At the DFT (r2SCAN) level, Ga1 Nb2 [I4/mcm] shows an interband part of Im ε(ω) at a photon energy of 0.5 eV of 49, an interband part of Im ε(ω) at a photon energy of 0.75 eV of 45, an interband part of Im ε(ω) at a photon energy of 1 eV of 34, an interband part of Im ε(ω) at a photon energy of 1.25 eV of 34, an interband part of Im ε(ω) at a photon energy of 1.5 eV of 31 and an interband part of Im ε(ω) at a photon energy of 2 eV of 24. At the r2SCAN+rVV10 level, Ba2 Bi1 Pd2 [Immm] shows an interband part of Im ε(ω) at a photon energy of 0.5 eV of 25, an interband part of Im ε(ω) at a photon energy of 0.75 eV of 13, an interband part of Im ε(ω) at a photon energy of 1 eV of 14, an interband part of Im ε(ω) at a photon energy of 1.25 eV of 12, an interband part of Im ε(ω) at a photon energy of 1.5 eV of 10 and an interband part of Im ε(ω) at a photon energy of 2 eV of 13. According to DFT (r2SCAN), BaLaNi2 [Amm2] has an interband part of Im ε(ω) at a photon energy of 3 eV of 11 and an interband part of Im ε(ω) at a photon energy of 5 eV of 4.3. According to DFT (r2SCAN), NbPd4Al5 [P4/mmm] has an interband part of Im ε(ω) at a photon energy of 0.5 eV of 78, an interband part of Im ε(ω) at a photon energy of 0.75 eV of 46, an interband part of Im ε(ω) at a photon energy of 1 eV of 28, an interband part of Im ε(ω) at a photon energy of 1.25 eV of 21, an interband part of Im ε(ω) at a photon energy of 1.5 eV of 18 and an interband part of Im ε(ω) at a photon energy of 2 eV of 12.